hexagonal BN, initially P63/mmc by MACE-MPA-0 (machine-learned potential) (remark: doubtful: it includes the strain energy of another functional's geometry) → energy relative to the Fmm2 phase 3.710 meV per atom